Computed values

Crystal; Symmetry; Case; Functional; Result
ZnSnCSe; I212121; under uniaxial strain of -1.5% in the [010] direction; PBEsol+U; volume per atom 18.7 Å^3/atom
Sn4O5; I4/m; -; LDA; ΔE_f -1.08 eV per atom
ordered Ta0.5Nb0.5N; P-6m2; under uniaxial strain of +4.5% in the [11-20] direction; PBEsol; "density of states within about 0.2 eV of the Fermi energy 0.074 states/eV per atom; total energy per atom referenced to zero strain 33.34 meV per atom; uniaxial stress σ (positive in tension) 21.81 GPa"
CoCu; P-6m2; under uniaxial strain of +2% in the [11-20] direction; PBEsol; magnetic moment per atom 0.78 μB per atom